| Formula | Symmetry | Functional | Remark | net magnetic moment μ [Bohr magnetons per atom] |
|---|---|---|---|---|
| LaAl$_{5}$ | P6/mmm | r2SCAN | - | 0.0 |
| Mn$_{5}$O$_{8}$ | C2/m | r2SCAN+U+rVV10 | - | 0.0 |
| Sm$_{2}$PtGe$_{2}$ | C2/m | r2SCAN | 4f moments left out; the magnetic order is undecided | 0.0 |
| Ti5NbC6 | C2/m | r2SCAN | - | 0.0 |
| monoclinic aluminum orthoniobate | - | r2SCAN | - | 0.0 |
| Sr$_{3}$Fe$_{2}$O$_{5}$Br$_{2}$ | I4/mmm | r2SCAN+U+rVV10 | - | 0.0 |
| RbPb2F5 | Immm | r2SCAN+rVV10 | - | 0.0 |
| Ba$_{3}$Y$_{2}$O$_{5}$F$_{2}$ | I4/mmm | r2SCAN | - | 0.0 |
| Mn$_{3}$FeGe$_{2}$ | Amm2 | r2SCAN | - | 0.0 |
| Al$_{2}$Se$_{2}$S | Imm2 | r2SCAN | - | 0.0 |
| ordered Cd$_{0.2}$Zn$_{0.8}$S | P3m1 | r2SCAN | - | 0.0 |
| NiAsO$_{3}$ | P-31m | r2SCAN+U | - | 0.0 |
| Fe15Co | Pm-3m | r2SCAN | - | 2.6 |
| Ca$_{2}$As | I4/mmm | r2SCAN | - | 0.0 |
| Ru$_{2}$MnAl | Fm-3m | r2SCAN | - | 0.0 |
| LaRhGe | P2$_{1}$/c | r2SCAN | - | 0.0 |
| IrAg$_{8}$ | I4/mmm | r2SCAN | - | 0.0 |
| Sr$_{8}$Y$_{4}$CuW$_{3}$O$_{24}$ | P-1 | r2SCAN+U+rVV10 | - | 0.0 |
| FeGa$_{6}$Ge$_{2}$ | P-62m | r2SCAN | - | 0.0 |
| In$_{2}$V$_{2}$O$_{7}$ | C2/m | HSE06 | - | 0.2 |
| ordered Mg$_{0.8}$Hg$_{0.2}$S | I4/m | r2SCAN | - | 0.0 |
| KBi$_{5}$S$_{8}$ | C2/m | HSE06 | - | 0.0 |
| Y$_{4}$Cd$_{3}$In | R-3m | r2SCAN | - | 0.0 |
| Ba$_{2}$NiUO$_{6}$ | Fm-3m | r2SCAN | the magnetic order is undecided | 0.0 |